Calculated properties

1. BaCu2Si2 (I4/mmm, #139): PBE crystal density 5.59 g/cm^3, ΔE vs. competing phases 58 meV per atom, cohesive energy of the solid 3.87 eV atom⁻¹, N(EF) 0.42 per eV per atom
2. Rb3Fe2F7 (I4/mmm, #139): r2SCAN+U total magnetic moment per atom 0.00 μ_B/atom
3. Lu2ZnGeO6 (P21/c, #14): r²SCAN crystal density 9.01 g/cm^3, ΔE vs. competing phases 39 meV per atom, cohesive energy of the solid 5.92 eV atom⁻¹
4. Li2Te2O5 (lithium ditellurite) (C2/c, #15): r2SCAN+rVV10 K0 40 GPa